2H-WS2 (P6_3/mmc) by HSE06 hybrid DFT => theoretical band gap 1.60 eV; vs measured: band gap = 1.35 eV (indirect)